Calculated properties

[CHGNet 0.3.0 (machine-learned potential)] tetragonal gallium aluminum arsenide (Ga2Al3As5) [I-4m2, #119], +0.8% (001) biaxial strain: cell volume per atom = 24 Å³/atom